1. SnO (P212121): SOGGA11 computed ε(lowest unoccupied) − ε(highest occupied) 0.140 eV
2. Ca2LaN2 (R-3m), neutral La vacancy, 35-atom cell, from the pure elements: HSE06+D3(BJ) (remark: doubtful: it includes the strain energy of another functional's geometry) ΔEf 5.9 eV
3. TiSi(010) surface (Cmcm), 18.6 Å thick film: LDA computed band gap 0.0 eV; vs measured: bulk TiSi (Pnma): band gap 0 eV (metallic, no gap)
4. RhLaSr2 (Cm), neutral native La interstitial, 36-site supercell, all Δμ = 0 relative to the elemental phases: SG4 (remark: doubtful: it includes the strain energy of another functional's geometry) ΔEf 0.8 eV
5. BiSc4AsSe2 (P2/m), neutral Se vacancy (site 2 of 2), 32-site supercell, all Δμ = 0 relative to the elemental phases: SevenNet-l3i5 (machine-learned potential) ΔEf 4.2 eV
6. Co2Sr3O4Cl2(101) surface (I4/mmm), 7.6 Å thick film: MACE-MPA-0 (machine-learned potential) surface energy γ 0.7 J m-2
7. BiTi5Mg3O15 (P1), dopants on nearby sites: PBEsol pairwise interaction energy ΔE_int (positive = repulsive) -0.733 eV
8. Al3NiFe4 (Cmmm): HISS computed band gap 0.0 eV